First-principles data

formula & space group & theory & result \\
\hline
HfTa2Ga4 & I4/mmm & r²SCAN & volume-normalized absorption cross section of a small nanosphere in water (400–700 nm) 12 μm²/μm³; volume-normalized absorption cross section of a small nanosphere in water (700–1350 nm) 4.5 μm²/μm³ \\
monoclinic Hf$_2$Ni$_3$Cu$_2$ & C2/m, No. 12 & r²SCAN & width of the hyperbolic frequency range 0.00 eV; mean interband ε″ (800–2500 nm) 47 \\